Computed values

Calculations on lanthanum-doped HfO₂ in the polar Pca2_1 phase, La on 12.5% of cation sites with compensating V_O on 3.12% of O sites ((111) film, biaxial strain ε = 0%, one Hf₂₈La₄O₆₂ quasirandom cell, lowest-lying unconstrained +P to −P path found, 32 f.u.) with HSE06 on r2SCAN+rVV10 geometries (remark: not checked against measurements) yield a polarization reversal barrier of 95.3 meV per formula unit.
With r2SCAN+rVV10, we obtain for wurtzite Al₀.₇₅Sc₀.₂₅N co-doped with Zn (8.33% of cation sites) and Ti (8.33% of cation sites) (zero stress, single Al₂₈Sc₁₂Ti₄Zn₄N₄₈ SQS, lowest-energy unconstrained switching path found, 48 f.u. reversed) (remark: not checked against measurements) a polarization reversal barrier of 66.0 meV per formula unit.